- a-SiO2 (4.1 OH/nm²), reaction O-H* + RuCpEt(CO)2 → O-Ru(C5H5)(CO)2* + C2H6 (RuCpEt(CO)2 = dicarbonyl(cyclopentadienyl)(ethyl)ruthenium) at a full inhibitor layer of acetic acid (bound by AcOH + OH* → C2H3O2* + H2O; 3.4 per nm²), less one molecule per cell,, 1.45 nm² cell, gas at 10 Pa: transition-state theory on optB88-vdW//r2SCAN+rVV10 (remark: not checked against measurements; one patch of a glass that a learned potential made; the slab has a lower form; with estimated vibrations) log10(k/s⁻¹) from the adsorbed state at 250 °C -0.6
- amorphous HfO2 with 6.7 OH per nm², reaction Ge2H6 → GeH2(GeH3)* + H*, 1.19 nm² cell, gas at 10 Pa: transition-state theory on ωB97M-V//r2SCAN+rVV10 (remark: r2SCAN+rVV10 missed its lab check on sticking probabilities; one patch of a glass that a learned potential made; other bonds change too; with estimated vibrations) log10(k/s⁻¹) from the adsorbed state at 250 °C -2.7
- bare TiN(100), reaction CCTBA → Co2(CO)6* + C6H10* (CCTBA = dicobalt hexacarbonyl tert-butylacetylene) at a full inhibitor layer of aniline (bound by aniline → C6H6N* + ½ H2; 4.5 per nm²), 1.78 nm² cell, gas at 10 Pa: transition-state theory on rev-vdW-DF2//r2SCAN+rVV10 (remark: not checked against measurements; a surface atom is drawn up, over an unknown barrier; from a constrained structure, not a true saddle; its electronic state is in doubt; the inhibitors move aside, over an unknown barrier; with estimated vibrations) log10(k/s⁻¹) from the adsorbed state at 250 °C -41.4
- W (110), bare, reaction HfCl4 → HfCl3* + Cl* at a full inhibitor layer of butanethiol (bound by BuSH → C4H9S* + ½ H2; 6.1 per nm²), less one molecule per cell,, 1.48 nm² cell, gas at 10 Pa: transition-state theory on optB88-vdW//r2SCAN+rVV10 (remark: not checked against measurements; from a constrained structure, not a true saddle; the inhibitors move aside, over an unknown barrier; the reference layer relaxed to a lower form; the top may be a constrained point on the way into the layer; the top of the way in, as none of the reaction's own was located; with estimated vibrations) log10(k/s⁻¹) from the adsorbed state at 250 °C 1.9
- Cu (111), bare, reaction Ru(tmm)(CO)3 → Ru(tmm)(CO)2* + CO* (Ru(tmm)(CO)3 = tricarbonyl(trimethylenemethane)ruthenium) at a full inhibitor layer of aniline (bound by aniline → C6H6N* + ½ H2; 5.4 per nm²), 1.48 nm² cell, gas at 10 Pa: transition-state theory on rev-vdW-DF2//r2SCAN+rVV10 (remark: not checked against measurements; a higher saddle may lie on the way; a surface atom is drawn up, over an unknown barrier; an unconfirmed saddle; with estimated vibrations) log10(k/s⁻¹) from the adsorbed state at 250 °C -8.2, log10 of the rate constant of the reverse reaction in s⁻¹ at 250 °C 9.9, lg(r_f / s⁻¹) per site, reverse reaction excluded, T = 250 °C -19.8